We ran r²SCAN+D3(BJ) on K_i^{×} in KCaAs (P4/nmm) (24 atoms/cell) and found that its computed largest spacing between adjacent energy levels near the Fermi level is 1.862 eV and its computed E_LUMO − E_HOMO is 0.000 eV.

We ran HSE06 hybrid DFT on Au3TaSe4 (P-43m) and found that its heat of formation is -0.43 eV per atom.

When Nb_Sn in fluorite-type PtSn2 (site fraction 1/16) is calculated with r²SCAN+rVV10+SOC (remark: doubtful), the substitution energy E_sub is 0.04 eV.

We ran HSE06 hybrid DFT on Fe4Pt3Ni (C2/m) (remark: doubtful: it includes the strain energy of another functional's geometry) and found that its heat of formation is -0.43 eV per atom.